Simulation summary

1. Ti5In3 in P6_3/mcm, neutral Ti vacancy (8-fold site), 32-atom cell, In-rich: r2SCAN-L (remark: doubtful: it includes the strain energy of another functional's geometry) formation energy 1.29 eV
2. Hf3SiO8 in P-43m, neutral O vacancy (4-fold site), 48-atom cell, from the pure elements: DFT (LDA) (remark: doubtful: it includes the strain energy of another functional's geometry) formation energy 6.63 eV
3. Rb2ScInCl6 in R-3, neutral H at an interstitial site, 30-atom cell, from the pure elements: DFT-PBEsol formation energy 1.59 eV
4. Cd2HgZnTe4 in Pmm2, neutral Cd vacancy, 32-atom cell, from the pure elements: DFT (LDA) (remark: doubtful: it includes the strain energy of another functional's geometry) formation energy 2.48 eV
5. Sc3GaN in Pm-3m, neutral Ga-on-N antisite, 35-atom cell, from the pure elements: DFT-r2SCAN (remark: doubtful) formation energy 7.95 eV
6. Nb2V3Fe in P6_3/mmc, neutral vanadium vacancy, 36-atom cell, from the pure elements: DFT-PBEsol formation energy 2.83 eV
7. SrAu4Zn6 in P-6m2, neutral Zn-on-Au antisite (8-fold site), 33-atom cell, from the pure elements: TM (remark: doubtful: it includes the strain energy of another functional's geometry) formation energy 0.54 eV
8. TiVO4 in Pnc2, neutral O vacancy (next to 1 Ti and 2 V), 24-atom cell, from the pure elements: DFT-HSE06 (remark: doubtful: it includes the strain energy of another functional's geometry) formation energy 3.42 eV
9. SnGe5Se5Te in P3m1, neutral Sn vacancy, 48-atom cell, from the pure elements: AM05 (remark: doubtful: it includes the strain energy of another functional's geometry) formation energy 0.52 eV
10. Ca2AgGa5 in P2_1/m, neutral C at an interstitial site, 32-atom cell, from the pure elements: rev-vdW-DF2 (remark: doubtful: it includes the strain energy of another functional's geometry) formation energy 2.73 eV
11. ordered Hf0.25Zr0.75Sb0.5P0.5 in P3m1, neutral Zr vacancy (site 1 of 3), 32-atom cell, from the pure elements: rev-vdW-DF2 (remark: doubtful: it includes the strain energy of another functional's geometry) formation energy 3.68 eV
12. Ni8Sn2Sb in Immm, neutral Sn vacancy, 33-atom cell, from the pure elements: DFT-PBEsol formation energy 3.46 eV